## isolated system of one neutral oxygen atom and one neutral barium atom, lowest-energy electronic solution found, head-on encounter, energy as E_CM
scalar-relativistic ωB97M-V results
remark: not checked against measurements
distance of closest approach (at 1000 eV): 0.477 Å
distance of closest approach (at 3000 eV): 0.3118 Å

## wurtzite CoO(0001) with 5.7 bridging OH per nm² (a model of cobalt's native oxide), tricarbonyl(trimethylenemethane)ruthenium adsorbed on a full inhibitor layer of acetylacetone (enol) (bound by Hacac + OH* → C5H7O2* + H2O; 2.8 per nm²), less one molecule per cell,, 1.40 nm² cell
r²SCAN+rVV10 results
remark: not checked against measurements
molecular adsorption energy (negative if bound): -0.70 eV

## free-standing HfO2 slab (parent phase: non-polar orthorhombic Pbcn, orientation: (111), cation layers: 5), indices in the a, b, c = 4.9, 5.7, 5.2 Å setting, adsorbate-free
r²SCAN+rVV10 results
remark: not checked against measurements
mean bond length in cation layer 1 (counted from the surface, mean of both faces): 2.046 Å
mean bond length in cation layer 2 (counted from the surface, mean of both faces): 2.080 Å
mean bond length in cation layer 3 (counted from the surface, mean of both faces): 2.079 Å

## cubic Al2Y (Fd-3m, cubic), Y-site vacancy
DFT-PBEsol results
remark: the same calculation in r2SCAN missed its lab check on diffusion in compounds
migration barrier: 0.67 eV
activation energy of diffusion, formation plus migration (stoichiometric crystal at 300 °C): 2.57 eV

## surface-bound Rh(CH3NC(CH3)NCH2) on rhodium (111)
optB88-vdW//rev-vdW-DF2 results
remark: the same calculation in rev-vdW-DF2 missed its lab check
formation energy (against Rh(s), CH4(g), NH3(g) and H2(g)): 4.54 eV

## gas-phase dissociative ionization e⁻ + SiF2(OtBu) → SiF2 + OtBu⁺ (rearranged) + 2 e⁻
r²SCAN-D4//ωB97X-D3(BJ) results
remark: not checked against measurements
thermochemical threshold energy at 0 K: 9.03 eV

## Al(C2H5)Cl2* dissociation to Al(C2H5)Cl* + Cl* on the RhAl(110) surface exposing both Al and Rh
harmonic transition-state theory on rev-vdW-DF2 results
remark: this method missed its lab check on barriers
log10 of the forward rate constant in s⁻¹ (200 °C): 11.5
log10 of the forward rate constant in s⁻¹ (300 °C): 11.7
log10 of the forward rate constant in s⁻¹ (400 °C): 11.9
log10 of the backward rate constant in s⁻¹ (300 °C, per site at unit coverages): 11.4
log10 of the reaction probability per collision from the gas (300 °C): 0.0

## one adsorbed Mo atom at a step along the close-packed direction of Mo(110) with an alternating Mo–Ge edge
transition-state theory on r²SCAN+rVV10 results
remark: this method missed its lab check on barriers; the adatom is metastable, as it's lower once it enters or rearranges the surface; the slab's magnetism may be an artefact; the added element's arrangement is assumed
rate per path of descending the step by a hop (25 °C): 2.7e-16 s⁻¹
rate per path of descending the step by a hop (100 °C): 1.2e-10 s⁻¹
rate per path of descending the step by a hop (250 °C): 0.00033 s⁻¹
rate per path of descending the step by a hop (400 °C): 1.2 s⁻¹

## reaction of HF with Si(OH)3–OSiH3 (model compound for SiO2) that cleaves the Si–O linkage in aqueous solution, with 2 extra explicit water molecules and 1 M etchant, via an associative route
PBE0-D3(BJ)/SMD//B3LYP-D4 results
remark: this method missed its lab check
Gibbs energy barrier at 25 °C (largest rise from the reactants or any minimum reached first): 63.3 kJ/mol
log10 of the Eyring rate per bond in s⁻¹ (25 °C, 1 mol/L of etchant): 1.7

## cubic nickel monoaluminide (Pm-3m, cubic), substitutional Zr impurity at the Ni site
PBEsol + defect scattering theory results
remark: not checked against measurements
residual resistivity in the dilute limit: 19.6 μΩ cm per at.%

## amorphous SiBCN network in which 8% of the atoms are hydrogen (simulation cell Si28B24N54C8H10), reaction Si-N + H2 → Si-H + H-N of one molecule with one Si-N bond, one typical site with d(Si–N) = 1.74 Å, CN(attacked Si) = 4 N, CN(leaving N) = 1 B + 2 Si, angles at N = 116° and 121° to this bond
r²SCAN+rVV10 results
remark: this method missed its lab check on reaction energies; the glass is a bond-switching model; other bonds change too; this glass's gap and easiest reactions may be those of defects; the attacked bond doesn't fully break
free energy of reaction (each gas at 1 bar, 25 °C): 2.09 eV
free energy of reaction (each gas at 1 bar, 400 °C): 2.61 eV
free energy of reaction (each gas at 1 bar, 900 °C): 3.31 eV

## organosilicate glass (SiCOH) with CH3/Si = 1 (Si22C22O33H66 model), reaction Si-CH3 + HCl → Si-Cl + CH4 of one molecule with one Si-CH3 bond, scission of one 1.85 Å bond chosen for its low-lying transition state, with 2 O and 2 C around the attacked silicon and 3 H and 1 Si around the leaving carbon, whose other bonds lie 111°, 111° and 113° from it
transition-state theory on r²SCAN+rVV10 results
remark: not checked against measurements; the glass is a bond-switching model; may be several orders of magnitude too high; no tunnelling or back reaction
log10 of the rate constant in s⁻¹ (once the molecule is beside the bond, 25 °C): -13.0
log10 of the rate per bond in s⁻¹ (in equilibrium with the gas at 1 bar, 25 °C): -15.1